Calculations on gaseous AgCl(N2) (name: chloro(dinitrogen)silver) with binary-encounter-Bethe (BEB) theory on G0W0 levels//ωB97X-D3(BJ) (remark: not checked against measurements) yield a Maxwell-averaged electron ionisation rate coefficient ⟨σv⟩ at Te = 2 eV of 4e-16 m³/s, a Maxwell-averaged electron ionisation rate coefficient ⟨σv⟩ at Te = 3 eV of 3e-15 m³/s, a Maxwell-averaged electron ionisation rate coefficient ⟨σv⟩ at Te = 5 eV of 1.8e-14 m³/s and a Maxwell-averaged electron ionisation rate coefficient ⟨σv⟩ at Te = 10 eV of 8.8e-14 m³/s.

Calculations on gaseous Mo(CO)5(NMe3) (name: pentacarbonyl(trimethylamine)molybdenum) with binary-encounter-Bethe (BEB) theory on Hartree-Fock orbitals with an ωB97M-V threshold (remark: not checked against measurements) yield a Maxwell-averaged electron ionisation rate coefficient ⟨σv⟩ at Te = 2 eV of 1.4e-15 m³/s, a Maxwell-averaged electron ionisation rate coefficient ⟨σv⟩ at Te = 3 eV of 7.5e-15 m³/s, a Maxwell-averaged electron ionisation rate coefficient ⟨σv⟩ at Te = 5 eV of 3.8e-14 m³/s and a Maxwell-averaged electron ionisation rate coefficient ⟨σv⟩ at Te = 10 eV of 1.8e-13 m³/s.